Relaxed structures from a DFT study of Cd on Al's site at the threading edge (a-type) dislocation in AlN (P63mc)

They can include metastable forms and reference structures, such as a clean host or a free molecule. Learned potentials proposed many of the starting structures, and made any amorphous part.

The defect in the dipole's cell (Al339CdN340, charge -2, net moment 1 μB), relaxed in r2SCAN:
680
Lattice="26.4386 0 -0.0002 1.6211 26.9622 -0.0001 0 0 9.9566" pbc="T T T"
Al 20.025 21.841 0.007
N 8.989 9.061 1.828
N 22.208 16.221 1.827
N 25.11 16.382 1.847
N 20.882 19.044 1.767
N 23.598 18.967 1.772
N 24.257 21.921 1.829
N 18.902 0.197 1.902
N 22.174 0.159 1.898
N 25.489 0.277 1.897
N 2.369 0.433 1.898
N 15.576 0.381 1.902
N 5.685 0.601 1.901
N 12.259 0.575 1.903
N 8.972 0.672 1.903
N 20.557 2.826 1.897
N 23.793 2.835 1.897
N 0.633 2.943 1.898
N 17.312 2.908 1.901
N 3.947 3.108 1.901
N 14.009 3.086 1.903
N 7.306 3.311 1.905
N 10.656 3.304 1.906
N 19.001 5.524 1.897
N 22.179 5.484 1.894
N 25.368 5.524 1.896
N 2.157 5.649 1.901
N 15.796 5.644 1.903
N 5.452 5.863 1.91
N 12.512 5.863 1.912
N 8.982 6.251 1.938
N 20.658 8.193 1.886
N 23.722 8.185 1.885
N 17.616 8.291 1.888
N 26.777 8.273 1.886
N 3.341 8.459 1.884
N 14.63 8.474 1.887
N 6.217 8.746 1.862
N 11.76 8.753 1.864
N 22.195 10.885 1.873
N 25.183 10.934 1.874
N 19.215 10.963 1.877
N 1.694 11.111 1.878
N 16.277 11.15 1.883
N 4.597 11.365 1.876
N 13.376 11.383 1.879
N 7.491 11.617 1.864
N 10.484 11.621 1.865
N 20.723 13.616 1.86
N 23.68 13.588 1.855
N 17.81 13.825 1.876
N 26.606 13.762 1.868
N 3.07 14.015 1.876
N 14.902 14.048 1.881
N 5.995 14.23 1.875
N 11.977 14.243 1.877
N 8.986 14.308 1.875
N 19.321 16.479 1.867
N 1.549 16.672 1.869
N 16.423 16.722 1.877
N 4.485 16.873 1.877
N 13.483 16.897 1.882
N 7.477 16.979 1.88
N 10.491 16.987 1.882
N 26.384 19.322 1.856
N 18.03 19.382 1.876
N 2.891 19.508 1.874
N 15.063 19.548 1.884
N 5.916 19.629 1.882
N 8.976 19.678 1.886
N 12.036 19.65 1.886
N 20.037 21.967 1.868
N 16.875 22.131 1.9
N 27.429 22.054 1.891
N 4.196 22.216 1.888
N 7.379 22.314 1.891
N 10.544 22.334 1.893
N 13.704 22.272 1.895
N 22.149 24.415 1.9
N 25.549 24.581 1.897
N 2.426 24.732 1.892
N 18.745 24.653 1.899
N 15.444 24.835 1.899
N 5.711 24.888 1.894
N 8.959 24.975 1.897
N 12.191 24.958 1.899
Cd 22.2 20.877 2.336
Al 22.218 18.002 2.397
Al 25.034 18.179 2.43
Al 18.453 21.145 2.446
Al 25.835 21.066 2.433
Al 23.918 23.619 2.446
Al 20.374 23.674 2.444
Al 18.924 2 2.477
Al 22.172 1.961 2.475
Al 25.452 2.062 2.477
Al 2.318 2.22 2.479
Al 15.629 2.172 2.479
Al 5.654 2.4 2.48
Al 12.303 2.375 2.481
Al 8.98 2.483 2.48
Al 20.581 4.621 2.48
Al 23.778 4.63 2.479
Al 0.567 4.731 2.482
Al 17.376 4.704 2.482
Al 3.84 4.892 2.485
Al 14.118 4.875 2.486
Al 7.203 5.099 2.505
Al 10.766 5.093 2.506
Al 19.106 7.321 2.484
Al 22.187 7.28 2.481
Al 25.276 7.319 2.482
Al 1.907 7.438 2.487
Al 16.055 7.439 2.488
Al 4.908 7.626 2.49
Al 13.067 7.629 2.491
Al 7.735 7.931 2.498
Al 10.245 7.934 2.499
Al 20.685 9.988 2.479
Al 23.702 9.979 2.478
Al 17.693 10.091 2.483
Al 26.707 10.07 2.48
Al 3.226 10.257 2.482
Al 14.75 10.277 2.484
Al 6.126 10.522 2.481
Al 11.852 10.531 2.482
Al 8.989 10.76 2.48
Al 22.195 12.673 2.468
Al 25.182 12.723 2.471
Al 19.219 12.756 2.475
Al 1.683 12.909 2.476
Al 16.297 12.954 2.48
Al 4.592 13.155 2.479
Al 13.386 13.175 2.482
Al 7.507 13.369 2.484
Al 10.469 13.374 2.485
Al 20.714 15.4 2.459
Al 23.689 15.366 2.452
Al 17.819 15.629 2.474
Al 26.61 15.555 2.466
Al 3.066 15.813 2.475
Al 14.911 15.848 2.479
Al 6.003 16.007 2.482
Al 11.969 16.02 2.484
Al 8.986 16.079 2.484
Al 19.427 18.292 2.459
Al 1.457 18.473 2.466
Al 16.513 18.523 2.474
Al 4.427 18.66 2.476
Al 13.531 18.685 2.481
Al 7.455 18.761 2.48
Al 10.502 18.769 2.482
Al 2.629 21.281 2.464
Al 15.26 21.329 2.473
Al 5.808 21.411 2.473
Al 12.111 21.435 2.478
Al 8.966 21.463 2.477
Al 27.24 23.827 2.46
Al 17.057 23.91 2.469
Al 4.098 23.997 2.469
Al 7.35 24.101 2.474
Al 10.571 24.123 2.477
Al 13.794 24.059 2.476
Al 22.154 26.24 2.465
Al 18.823 26.429 2.472
Al 25.477 26.353 2.473
Al 2.359 26.513 2.473
Al 15.505 26.624 2.477
Al 5.676 26.677 2.475
Al 8.96 26.771 2.476
Al 12.22 26.754 2.477
N 8.989 10.729 4.337
N 23.704 15.323 4.329
N 20.696 15.357 4.337
N 22.203 17.91 4.272
N 25.046 18.15 4.311
N 18.92 2.029 4.389
N 22.175 1.987 4.387
N 25.453 2.086 4.387
N 2.322 2.25 4.388
N 15.624 2.202 4.391
N 5.659 2.429 4.394
N 12.295 2.405 4.396
N 8.979 2.507 4.396
N 20.583 4.636 4.384
N 23.78 4.646 4.384
N 0.565 4.748 4.385
N 17.377 4.72 4.387
N 3.838 4.914 4.391
N 14.119 4.895 4.393
N 7.219 5.132 4.399
N 10.747 5.127 4.4
N 19.11 7.317 4.376
N 22.188 7.278 4.375
N 25.273 7.317 4.375
N 1.895 7.43 4.374
N 16.068 7.428 4.376
N 4.878 7.602 4.369
N 13.098 7.603 4.371
N 7.704 7.842 4.35
N 10.276 7.843 4.351
N 20.681 9.972 4.367
N 23.705 9.965 4.366
N 17.686 10.072 4.371
N 26.715 10.052 4.368
N 3.233 10.235 4.37
N 14.745 10.255 4.373
N 6.132 10.492 4.361
N 11.848 10.5 4.363
N 22.194 12.647 4.354
N 19.203 12.729 4.361
N 25.197 12.697 4.356
N 1.701 12.886 4.364
N 16.284 12.932 4.371
N 4.609 13.131 4.367
N 13.372 13.15 4.37
N 7.516 13.347 4.359
N 10.462 13.352 4.36
N 26.626 15.532 4.351
N 17.815 15.616 4.364
N 3.083 15.789 4.364
N 14.9 15.825 4.371
N 6.014 15.99 4.367
N 11.961 16.004 4.37
N 8.987 16.066 4.368
N 19.456 18.304 4.359
N 1.462 18.45 4.357
N 16.519 18.507 4.369
N 4.431 18.65 4.369
N 13.53 18.674 4.376
N 7.457 18.756 4.374
N 10.501 18.763 4.375
N 25.816 21.064 4.374
N 18.451 21.155 4.371
N 2.623 21.288 4.377
N 15.263 21.333 4.382
N 5.808 21.42 4.38
N 12.112 21.44 4.383
N 8.966 21.47 4.381
N 23.861 23.642 4.383
N 20.396 23.725 4.377
N 17.053 23.94 4.389
N 27.237 23.856 4.378
N 4.101 24.022 4.382
N 7.353 24.121 4.384
N 10.571 24.14 4.386
N 13.791 24.078 4.387
N 22.15 26.282 4.39
N 25.471 26.372 4.389
N 2.363 26.545 4.386
N 18.82 26.466 4.389
N 5.681 26.707 4.388
N 15.498 26.656 4.392
N 8.963 26.795 4.389
N 12.217 26.778 4.391
N 22.449 20.658 4.737
Al 5.437 5.87 4.946
Al 12.529 5.869 4.946
Al 8.985 6.307 4.867
Al 8.989 9.003 4.95
Al 22.21 16.225 4.929
Al 25.088 16.396 4.941
Al 23.517 18.991 4.911
Al 26.321 19.298 4.949
Al 27.367 22.053 4.947
Al 18.901 0.214 4.963
Al 22.173 0.171 4.961
Al 25.478 0.284 4.963
Al 15.581 0.398 4.968
Al 2.363 0.454 4.964
Al 5.684 0.621 4.965
Al 12.263 0.591 4.966
Al 8.974 0.687 4.965
Al 20.559 2.838 4.965
Al 23.793 2.85 4.964
Al 17.314 2.924 4.965
Al 0.628 2.961 4.965
Al 3.943 3.13 4.963
Al 14.013 3.105 4.965
Al 7.306 3.334 4.958
Al 10.658 3.326 4.959
Al 19.007 5.531 4.965
Al 22.18 5.492 4.965
Al 25.362 5.534 4.964
Al 2.144 5.659 4.961
Al 15.809 5.652 4.962
Al 20.659 8.193 4.967
Al 23.72 8.187 4.967
Al 17.622 8.287 4.969
Al 26.772 8.271 4.968
Al 3.332 8.447 4.97
Al 14.64 8.46 4.971
Al 6.219 8.713 4.962
Al 11.758 8.719 4.964
Al 22.195 10.883 4.965
Al 25.186 10.93 4.966
Al 19.211 10.958 4.968
Al 1.699 11.102 4.967
Al 16.274 11.139 4.969
Al 4.606 11.346 4.968
Al 13.369 11.363 4.97
Al 7.502 11.59 4.968
Al 10.475 11.595 4.969
Al 20.719 13.614 4.96
Al 23.683 13.585 4.957
Al 17.812 13.827 4.964
Al 26.609 13.759 4.96
Al 3.079 14 4.965
Al 14.896 14.033 4.97
Al 6.005 14.214 4.97
Al 11.969 14.226 4.972
Al 8.987 14.294 4.97
Al 19.359 16.505 4.951
Al 1.541 16.66 4.959
Al 16.436 16.712 4.969
Al 4.484 16.861 4.968
Al 13.486 16.884 4.973
Al 7.477 16.971 4.972
Al 10.492 16.978 4.973
Al 21.04 19.125 5.015
Al 18.093 19.368 4.969
Al 2.86 19.498 4.966
Al 15.093 19.536 4.974
Al 5.904 19.626 4.97
Al 12.047 19.645 4.974
Al 8.976 19.676 4.972
Al 24.012 21.809 4.968
Al 16.906 22.136 4.969
Al 4.174 22.224 4.963
Al 7.373 22.322 4.968
Al 10.549 22.34 4.969
Al 13.722 22.275 4.969
Al 22.146 24.436 4.957
Al 25.508 24.548 4.956
Al 2.408 24.744 4.961
Al 18.759 24.663 4.977
Al 15.456 24.847 4.969
Al 5.704 24.904 4.965
Al 8.96 24.988 4.967
Al 12.197 24.969 4.967
Al 20.024 22.012 5.059
N 6.216 8.746 6.841
N 11.761 8.754 6.842
N 8.989 9.061 6.806
N 7.491 11.617 6.843
N 10.484 11.622 6.843
N 20.725 13.619 6.838
N 23.681 13.587 6.834
N 26.604 13.764 6.845
N 22.213 16.215 6.791
N 25.103 16.387 6.818
N 19.346 16.508 6.833
N 1.546 16.673 6.848
N 23.601 18.952 6.763
N 26.38 19.319 6.829
N 18.043 19.389 6.841
N 27.423 22.055 6.848
N 18.901 0.196 6.88
N 22.172 0.152 6.878
N 25.483 0.264 6.875
N 2.367 0.431 6.875
N 15.575 0.384 6.881
N 5.685 0.601 6.879
N 12.259 0.575 6.881
N 8.972 0.672 6.881
N 20.558 2.825 6.876
N 23.793 2.833 6.876
N 0.631 2.94 6.877
N 17.312 2.908 6.88
N 3.947 3.107 6.879
N 14.008 3.087 6.882
N 7.306 3.311 6.883
N 10.655 3.304 6.884
N 19.001 5.524 6.875
N 22.179 5.483 6.872
N 25.367 5.522 6.874
N 2.156 5.647 6.879
N 15.796 5.644 6.882
N 5.452 5.862 6.888
N 12.512 5.864 6.89
N 8.982 6.252 6.916
N 20.658 8.193 6.864
N 23.722 8.185 6.863
N 17.616 8.292 6.866
N 26.777 8.273 6.864
N 3.34 8.458 6.862
N 14.631 8.475 6.865
N 22.196 10.885 6.851
N 25.183 10.934 6.852
N 19.216 10.965 6.855
N 1.693 11.112 6.857
N 16.279 11.154 6.861
N 4.597 11.365 6.854
N 13.377 11.384 6.857
N 17.817 13.837 6.854
N 3.069 14.016 6.854
N 14.904 14.05 6.859
N 5.994 14.231 6.854
N 11.979 14.244 6.856
N 8.987 14.308 6.854
N 16.43 16.726 6.856
N 4.484 16.873 6.855
N 13.486 16.897 6.86
N 7.477 16.979 6.858
N 10.492 16.986 6.86
N 20.971 19.167 6.86
N 2.89 19.509 6.851
N 15.069 19.547 6.862
N 5.915 19.629 6.86
N 12.038 19.649 6.864
N 8.977 19.678 6.864
N 24.165 21.826 6.858
N 19.979 21.983 6.851
N 16.858 22.135 6.861
N 4.195 22.217 6.863
N 7.378 22.314 6.868
N 10.543 22.334 6.87
N 13.7 22.272 6.869
N 22.142 24.407 6.881
N 25.529 24.541 6.869
N 2.423 24.728 6.869
N 18.742 24.661 6.884
N 15.442 24.836 6.877
N 5.71 24.887 6.872
N 8.959 24.975 6.875
N 12.19 24.958 6.876
Al 22.761 20.529 7.34
Al 22.195 12.672 7.448
Al 20.715 15.4 7.439
Al 23.691 15.36 7.435
Al 26.607 15.556 7.445
Al 22.214 17.949 7.417
Al 25.061 18.162 7.43
Al 19.452 18.328 7.435
Al 1.461 18.473 7.447
Al 25.882 21.063 7.426
Al 18.421 21.155 7.441
Al 2.631 21.283 7.438
Al 5.808 21.412 7.45
Al 23.888 23.596 7.443
Al 27.241 23.824 7.441
Al 17.053 23.908 7.448
Al 4.098 23.997 7.447
Al 22.15 26.235 7.449
Al 25.469 26.332 7.448
Al 18.925 1.999 7.456
Al 22.172 1.956 7.455
Al 25.448 2.055 7.455
Al 2.318 2.218 7.457
Al 15.629 2.173 7.459
Al 5.653 2.4 7.458
Al 12.302 2.376 7.459
Al 8.979 2.483 7.458
Al 20.582 4.62 7.458
Al 23.778 4.628 7.458
Al 0.566 4.729 7.46
Al 17.376 4.704 7.46
Al 3.84 4.891 7.463
Al 14.118 4.875 7.464
Al 7.202 5.099 7.483
Al 10.766 5.093 7.484
Al 19.106 7.321 7.462
Al 22.187 7.279 7.46
Al 25.276 7.318 7.461
Al 1.907 7.437 7.465
Al 16.055 7.439 7.466
Al 4.907 7.626 7.468
Al 13.068 7.63 7.469
Al 7.735 7.931 7.476
Al 10.245 7.935 7.477
Al 20.685 9.988 7.457
Al 23.702 9.979 7.456
Al 17.694 10.093 7.461
Al 26.707 10.069 7.459
Al 3.225 10.257 7.46
Al 14.752 10.279 7.462
Al 6.126 10.522 7.459
Al 11.853 10.531 7.46
Al 8.989 10.76 7.458
Al 25.182 12.722 7.45
Al 19.22 12.758 7.453
Al 1.682 12.91 7.454
Al 16.302 12.96 7.457
Al 4.591 13.156 7.458
Al 13.388 13.176 7.46
Al 7.507 13.369 7.462
Al 10.47 13.374 7.463
Al 17.836 15.647 7.45
Al 3.065 15.813 7.454
Al 14.917 15.849 7.459
Al 6.002 16.007 7.46
Al 11.972 16.021 7.462
Al 8.986 16.079 7.462
Al 16.525 18.527 7.457
Al 4.427 18.661 7.455
Al 13.534 18.685 7.459
Al 7.455 18.762 7.458
Al 10.503 18.769 7.46
Al 15.253 21.331 7.451
Al 12.109 21.435 7.455
Al 8.965 21.463 7.455
Al 20.373 23.652 7.461
Al 7.35 24.101 7.452
Al 10.571 24.123 7.454
Al 13.792 24.059 7.453
Al 18.822 26.431 7.458
Al 2.358 26.51 7.451
Al 15.505 26.625 7.455
Al 5.675 26.676 7.453
Al 8.96 26.771 7.454
Al 12.22 26.754 7.455
N 22.876 20.627 9.229
N 4.878 7.602 9.347
N 13.098 7.602 9.349
N 7.703 7.842 9.328
N 10.276 7.842 9.329
N 20.682 9.972 9.346
N 23.704 9.965 9.344
N 17.686 10.07 9.349
N 26.714 10.053 9.346
N 3.233 10.235 9.348
N 6.131 10.492 9.339
N 11.847 10.499 9.341
N 8.989 10.729 9.315
N 22.193 12.648 9.332
N 19.202 12.726 9.339
N 25.194 12.699 9.334
N 1.701 12.885 9.342
N 16.28 12.926 9.347
N 4.609 13.13 9.345
N 13.37 13.149 9.348
N 7.516 13.347 9.337
N 10.461 13.351 9.338
N 23.693 15.333 9.311
N 20.693 15.356 9.317
N 26.623 15.53 9.328
N 17.802 15.599 9.338
N 3.083 15.788 9.343
N 14.893 15.822 9.349
N 6.014 15.99 9.345
N 11.958 16.003 9.348
N 8.985 16.065 9.346
N 22.174 17.921 9.259
N 25.059 18.14 9.289
N 19.367 18.243 9.299
N 1.471 18.449 9.335
N 16.489 18.501 9.349
N 4.435 18.649 9.347
N 25.929 21.074 9.337
N 18.322 21.153 9.348
N 18.92 2.024 9.368
N 22.174 1.984 9.366
N 25.454 2.088 9.364
N 15.626 2.198 9.37
N 2.323 2.252 9.366
N 5.66 2.43 9.372
N 12.295 2.405 9.374
N 8.979 2.508 9.374
N 20.582 4.634 9.363
N 23.779 4.645 9.362
N 0.565 4.749 9.363
N 17.378 4.718 9.366
N 3.838 4.915 9.369
N 14.12 4.894 9.371
N 7.219 5.133 9.377
N 10.747 5.127 9.378
N 19.11 7.316 9.354
N 22.187 7.278 9.353
N 25.273 7.317 9.353
N 1.895 7.43 9.352
N 16.068 7.427 9.354
N 14.744 10.252 9.351
N 13.517 18.673 9.353
N 7.457 18.756 9.351
N 10.497 18.763 9.353
N 2.648 21.292 9.353
N 15.227 21.337 9.362
N 5.814 21.42 9.357
N 12.101 21.441 9.361
N 8.964 21.47 9.359
N 20.391 23.672 9.377
N 23.891 23.663 9.353
N 17.039 23.941 9.368
N 27.251 23.862 9.359
N 4.107 24.024 9.36
N 7.354 24.122 9.362
N 10.569 24.141 9.364
N 13.784 24.081 9.366
N 22.147 26.27 9.37
N 25.478 26.377 9.361
N 2.367 26.55 9.363
N 18.822 26.452 9.372
N 5.682 26.708 9.366
N 15.496 26.658 9.37
N 8.962 26.797 9.368
N 12.215 26.78 9.369
Al 8.985 6.307 9.845
Al 18.901 0.205 9.941
Al 22.173 0.165 9.937
Al 25.48 0.287 9.94
Al 15.584 0.391 9.945
Al 2.365 0.457 9.943
Al 5.685 0.622 9.943
Al 12.262 0.592 9.944
Al 8.974 0.688 9.943
Al 20.558 2.835 9.943
Al 23.793 2.848 9.942
Al 17.314 2.922 9.943
Al 0.628 2.962 9.942
Al 3.944 3.131 9.942
Al 14.014 3.103 9.943
Al 7.306 3.335 9.936
Al 10.658 3.326 9.937
Al 19.007 5.53 9.943
Al 22.18 5.491 9.943
Al 25.362 5.534 9.942
Al 2.144 5.66 9.939
Al 15.809 5.651 9.94
Al 5.437 5.871 9.924
Al 12.529 5.868 9.924
Al 20.66 8.192 9.946
Al 23.72 8.187 9.945
Al 17.622 8.285 9.948
Al 26.771 8.272 9.946
Al 3.332 8.447 9.948
Al 14.64 8.459 9.949
Al 6.219 8.713 9.941
Al 11.758 8.718 9.942
Al 8.989 9.003 9.928
Al 22.195 10.883 9.943
Al 25.185 10.932 9.944
Al 19.211 10.956 9.946
Al 1.699 11.101 9.946
Al 16.273 11.136 9.947
Al 4.606 11.346 9.946
Al 13.369 11.362 9.948
Al 7.502 11.59 9.947
Al 10.474 11.594 9.947
Al 20.718 13.614 9.939
Al 23.679 13.591 9.936
Al 17.807 13.818 9.942
Al 26.609 13.759 9.94
Al 3.078 14 9.944
Al 14.895 14.031 9.947
Al 6.004 14.214 9.948
Al 11.969 14.226 9.95
Al 8.987 14.294 9.949
Al 22.197 16.241 9.929
Al 25.087 16.398 9.93
Al 19.339 16.489 9.935
Al 1.54 16.659 9.937
Al 16.431 16.708 9.943
Al 4.483 16.861 9.946
Al 7.476 16.971 9.95
Al 23.518 18.999 9.907
Al 20.918 19.154 9.887
Al 26.33 19.3 9.933
Al 18.064 19.362 9.945
Al 2.866 19.5 9.944
Al 5.906 19.626 9.949
Al 24.152 21.807 9.911
Al 27.412 22.06 9.944
Al 4.187 22.226 9.943
Al 7.375 22.323 9.946
Al 10.545 22.341 9.948
Al 13.705 22.279 9.95
Al 22.149 24.41 9.931
Al 18.768 24.63 9.945
Al 25.518 24.559 9.94
Al 2.415 24.75 9.941
Al 5.707 24.906 9.943
Al 15.451 24.85 9.946
Al 8.96 24.99 9.945
Al 12.194 24.971 9.946
Al 13.483 16.884 9.95
Al 10.49 16.978 9.951
Al 15.076 19.539 9.951
Al 12.04 19.646 9.951
Al 8.974 19.677 9.95
Al 16.862 22.14 9.954
